First-principles data

FrNa$_{2}$S$_{4}$Sb (I$\bar{4}$2m) by DFT (r2SCAN) -> heat of formation -1.00 eV/atom